DFT results

When Mn3Fe(PO4)4 (space group Pm) is calculated with r2SCAN+U, the compression modulus is 53 GPa.

When the V-Mn-Fe compound V2MnFe (space group P4/mmm) is calculated with r²SCAN, the formation enthalpy is -0.15 eV per atom.

We ran r2SCAN+rVV10 on lanthanum ruthenium platinum chloride (La6Ru2PtCl3) (space group C2/m) and found that its optical dielectric constant (real part, 633 nm) is 7.0 and its ε_2 at 633 nm is 11.

When zirconium ruthenium antimonide (Zr5RuSb2) (space group I4/mcm) is calculated with r²SCAN, the reflectance (λ = 450 nm) is 45 %, the reflectance (λ = 550 nm) is 47 %, the reflectance (λ = 633 nm) is 45 % and the reflectance (λ = 650 nm) is 46 %.